Computed values

Q: What does PBEsol give for Pd substituting for Ni in ZrNi2Si2 (I4/mmm) (1 in 10)?
A: The density of states within about 0.4 eV of the Fermi level is 0.603 states/eV per atom.

Task: estimate the PBEsol result for Ag2SnFCl5 (#107).
Answer: electron effective mass 0.46 m_e

Task: estimate the PBEsol result for a Zn substitutional on Cu (Zn_Cu) in TiCuAl (#107) (sublattice concentration 1/9).
Answer: substitution energy 0.10 eV

Task: estimate the B3LYP result for a Sc substitutional on W (Sc_W) in wolframite nickel tungstate (sublattice concentration 1/4) (remark: not the ground state).
Answer: net spin moment of the cell 5 μB and largest spin moment on one atom 1.672 μB